Task: estimate the r²SCAN+rVV10 result for the 8-formula-unit CaTiO<sub>3</sub> perovskite supercell with 1 Sr substituted for Ca and 1 Zr for Ti (single quasirandom supercell with P1 symmetry at zero stress, pseudocubic axes a, b, c from shortest to longest) (remark: not checked against measurements; the perovskite cell's tilts and polarity may come from its cation order; includes local shifts around the defects).
Answer: mean polar displacement Δ_Ti along a 0.001 Å, average Ti polar off-centering along b 0.004 Å and average Ti polar off-centering along c 0.057 Å

Q: What does r²SCAN+rVV10 give for Al/Mo co-substituted rutile TiO<sub>2</sub> (2 Al and 1 Mo per 8 f.u., each replacing one Ti) (most stable arrangement identified, unstressed, Imm2 (No. 44), ideal rutile frame with a ≤ b) (remark: not checked against measurements; another form of the cell is lower in this method; functionals give different space groups; undoped rutile TiO2 comes out much too soft; includes local shifts around the defects)?
A: The mean polar displacement Δ_Ti along a is 0.026 Å and the average Ti polar off-centering along b is 0.026 Å.

Task: estimate the r²SCAN+rVV10 result for anatase TiO<sub>2</sub>:Bi,H (1 Bi replacing Ti, 1 interstitial H, 16-formula-unit cell) (minimum-energy configuration among those sampled, fully optimized, Pm symmetry, axes as in undistorted anatase, ordered a ≤ b) (remark: not checked against measurements; includes local shifts around the defects).
Answer: mean polar displacement Δ_Ti along a 0.001 Å, average Ti polar off-centering along b 0.000 Å, average Ti polar off-centering along c 0.014 Å and P<sub>ion</sub> (formal charges) 3.1 μC cm⁻²

Q: What does r²SCAN+rVV10 give for the 8-formula-unit perovskite BaTiO<sub>3</sub> cell containing 1 Bi and 1 Na in place of Ba atoms (lowest-energy configuration found, zero stress, space group Cm, pseudocubic axes with a ≤ b ≤ c) (remark: not checked against measurements; functionals give different space groups; includes local shifts around the defects)?
A: The mean polar displacement Δ_Ti along a is 0.009 Å, the average Ti polar off-centering along b is 0.009 Å and the average Ti polar off-centering along c is 0.226 Å.